Computed values

DFT-HSE06 predicts that O vacancy with added N near the amorphous HfO2/amorphous SiO2 interface (0.8 Å deep in a-SiO2, measured from interface 1) (remark: one site in one model; not checked against measurements) has a binding energy (positive if bound) relative to a free N atom (charge +1 before and after) of 4.24 eV, a binding energy (positive if bound) relative to a free N atom (charge 0 before and after) of 5.00 eV, a binding energy (positive if bound) relative to a free N atom (Fermi level at mid-gap of amorphous HfO2) of 6.06 eV and a binding energy (positive if bound) relative to a free N atom (Fermi level at the CBM of amorphous HfO2) of 8.83 eV.